dissociation of SiI2N(C(CH3)(NCH3))(CH3)* into Me-amd* and SiI2* on the Ni-terminated δ-Ni2Si(100) surface (axes b < a < c), Me-amd: N,N'-dimethylacetamidinate
functional: RPBE//rev-vdW-DF2
remark: the barrier may be too low, as DFT didn't follow the whole path
reaction barrier measured from the adsorbed reactant: 0.18 eV

CH3CCHCCH* → CH3CCHC* + CH* on Ni/Si-terminated NiSi(111)
functional: rev-vdW-DF2
remark: this method missed its lab check
reaction barrier measured from the adsorbed reactant: 1.70 eV

loss of one H atom from adsorbed CH3NCH to the surface, forming CH2NCH* and H*, on Si-terminated NiSi2(111)
functional: r2SCAN+rVV10//rev-vdW-DF2
remark: the same calculation in rev-vdW-DF2 missed its lab check
reaction barrier measured from the adsorbed reactant: 1.09 eV

the reaction RuO(C6H6)* → Ru(C6H6)* + O* on Ru(10-11)
functional: RPBE//rev-vdW-DF2
remark: close to its periodic image, so may depend on the cell's size
reaction barrier measured from the adsorbed reactant: 0.31 eV

splitting of surface-bound BC into surface-bound B and C atoms on (111)-oriented iridium
functional: rev-vdW-DF2
remark: this method missed its lab check
reaction barrier measured from the adsorbed reactant: 0.94 eV

dissociation of adsorbed AlH3(N(CH3)3) into adsorbed AlH2(N(CH3)3) and an adsorbed H atom on the Al/Ni-terminated (110) surface of NiAl
functional: optB88-vdW//rev-vdW-DF2
remark: the same calculation in rev-vdW-DF2 missed its lab check
reaction barrier measured from the adsorbed reactant: 0.12 eV
TS energy vs. gas-phase reactant: -1.71 eV

MoOBr* → MoO* + Br* on Mo(321)
functional: RPBE//rev-vdW-DF2
reaction barrier measured from the adsorbed reactant: 0.04 eV

the reaction RhCl(PF3)2* → RhCl(PF3)* + PF3* on Rh(111) precovered with 6.4 CH3 per nm², 1.57 nm² cell
functional: optB88-vdW//rev-vdW-DF2
remark: the same calculation in rev-vdW-DF2 missed its lab check on clean surfaces' barriers; the barrier may be too high, as the path starts above the reactants' lowest state
reaction barrier measured from the adsorbed reactant: 0.90 eV
TS energy vs. gas-phase reactant: -2.23 eV
transition-state destabilisation relative to the clean surface, both energies referenced to the gas (positive = less stable): 1.04 eV

H transfer from adsorbed HCHO to the Mo/Si-terminated tetragonal MoSi2(110) surface to give HCO* and H*
functional: RPBE//rev-vdW-DF2
reaction barrier measured from the adsorbed reactant: 0.59 eV
TS energy vs. gas-phase reactant: -0.49 eV

reaction Ti(cyclo[CCHCHCHCH])Cl3* → TiCl3* + cyclo[CCHCHCHCH]* on Si-terminated TiSi(210) (axes b < c < a)
functional: RPBE//rev-vdW-DF2
remark: a bond is so stretched that an adsorbate may be little more than its pieces
reaction barrier measured from the adsorbed reactant: 0.02 eV

the reaction CH3C(O)N* → CH3CN* + O* on Cu(111)
functional: RPBE//rev-vdW-DF2
reaction barrier measured from the adsorbed reactant: 1.13 eV

the reaction SiF(CH3)2* → SiFCH3* + CH3* on W(110)
functional: r2SCAN+rVV10//rev-vdW-DF2
remark: the same calculation in rev-vdW-DF2 missed its lab check
reaction barrier measured from the adsorbed reactant: 0.51 eV